[PBE] half-Heusler PtHfGe: elastic tensor component C44 = 77.21 GPa, Poisson's ratio (Voigt–Reuss–Hill average) = 0.322, longitudinal sound speed in the polycrystalline material = 4.297 km s⁻¹, polycrystalline transverse sound velocity = 2.201 km s⁻¹, elastic Debye temperature θ_D = 272.2 K